| crystal | system | method | remark | energetically favored charge state across the whole 4H-SiC bandgap [e] |
|---|---|---|---|---|
| a Si dangling bond (backed by three C) with added H near the interface of SiO2 on 4H-SiC(11-20) | 0.8 Å into the 4H-SiC from interface 2 | HISS | one site in one model; shallow levels aren't counted; a lower structure may be missing | 0.00 |
| •C≡Si3 center with H added close to the interface of Al$_{2}$O$_{3}$ with (0001)-oriented 4H-SiC | 1.1 Å deep in 4H-SiC, interface 2, C-face (000$\bar{1}$) 4H-SiC/Al$_{2}$O$_{3}$ | DFT-r2SCAN | one site in one model; shallow levels aren't counted; a lower structure may be missing | 0.00 |